First-principles data

## Mn2Fe3Si3 [Cmcm]
r2SCAN results
enthalpy of formation: -0.3 eV atom⁻¹

## PtBa3Te2 [#70]
r2SCAN results
incompressibility: 33 GPa

## Zn2PN3 [#36]
the study of doping limits (r2SCAN, against HSE06's band edges) results
n-type doping limit below the CBM: 0.74 eV
p-type pinning energy relative to the VBM: 0.47 eV
lower of the n-type and p-type doping limits: 0.47 eV

## SnPO4 [C2/m]
HSE06 results
enthalpy of formation: -2.0 eV atom⁻¹

## PtRhCo [#156]
r2SCAN results
remark: the magnetic order is undecided
largest atomic magnetic moment: 2.22 μ_B
magnetisation μ_0M: 0.00 T
absolute spin polarisation at the Fermi level: 0.00 %
ferromagnetic stabilization energy relative to the lowest competing magnetic order: -3 meV per magnetic atom

## Pd2ZnPb2 [Cmce]
r2SCAN+rVV10 results
enthalpy of formation: -0.3 eV atom⁻¹

## Sc4Se3SCl4 [P21/m], (001) surface
r2SCAN+D4 results
ionisation energy: 6.4 eV

## Al3MoHf2 [#166]
r2SCAN results
degree of current spin polarization (negative when minority-spin dominated): 0.00 %
minimum plasma energy ħω_p over all directions: 3.25 eV
max. eigenvalue of the ω_p tensor: 4.75 eV
resistivity × mean free path (ρλ): 14.7 10⁻¹⁶ Ω m²
resistivity–mean free path product along the most favorable axis: 10.3 10⁻¹⁶ Ω m²
ρλ along the worst axis: 18.8 10⁻¹⁶ Ω m²